First-principles data

crystal & symmetry & case & functional & result & experiment \\
\hline
Ba3AlP3 & Cmce & - & DFT-r2SCAN & density 4.11 g/cm³; energy above competing phases -38 meV/atom; cohesive energy 4.08 eV/atom & - \\
Ba4BeZnP4 & I222 & (100) surface & HSE06, with the vacuum from r2SCAN+rVV10 & ionisation energy by HSE06 2.66 eV; electron affinity by HSE06 1.50 eV & - \\
BaO₆Si₂Sr & #4 & - & DFT-r2SCAN & volume 15 Å³/atom & - \\
antiferrodistortive O₃SrTi & - & - & rev-vdW-DF2 & density 5.10 g/cm³ & O3SrTi (Pm-3m): density 5.122 g/cm³ (293 K) \\
AlBW MAB phase(010) surface & - & - & r2SCAN+rVV10 & surface energy 2.4 J/m2 & - \\
crystal of GaSe grown under hydrogen at 10^−2.5 bar, anion share 0.84 and a temperature of 900 °C, with cadmium doping of 10^17.56 per cm³ & - & - & VASP (PBEsol) & log10 of the holes per cm³ 17.11; log10 of the compensating charge per cm³ 17.28; supersaturation -0.301 eV & - \\
Ba incorporated in a 10-nanometer Ga₂₀In₁₆N₃₆ film & - & - & HSE06 with charge correction, with the valence edge from PBE+U shifted to HSE06 & level above the valence edge 1.100 eV & - \\
BaNaP₇ & #11 & - & r2SCAN+rVV10 & volume 25 Å³/atom & - \\